DFT results

| formula | case | functional | remark | result |
|---|---|---|---|---|
| a free-standing (100) film of 6 cation layers cut from monoclinic (P21/c) HfO2 | with 1 × (3 O replaced by 2 N) on each face per 27 Å² cell | HSE06 on r2SCAN+rVV10 geometries | not checked against measurements; the k-mesh can miss a band edge | ionisation energy on the higher-vacuum-level side 6.06 eV; IP (surface with the lower vacuum level) 5.94 eV; χ (face with higher E_vac) 2.60 eV; depth of the conduction band minimum below the lower of the two surface vacuum levels 2.48 eV; calculated band gap (counting any surface states) 3.46 eV |
| free-standing Hf0.5Zr0.5O2 slab (parent phase: monoclinic P21/c, orientation: (010), cation layers: 3) | Hf and Zr alternating from plane to plane, clean and uncapped | one-shot HSE06 on r2SCAN+rVV10 orbitals and geometries | this method missed its lab check; it may have no barrier to the lower form; only metastable; the k-mesh can miss a band edge | E_vac − E_VBM(bulk) on the side with the higher vacuum level 8.60 eV; ionisation potential from the bulk valence band maximum at the lower-vacuum-level face 8.24 eV |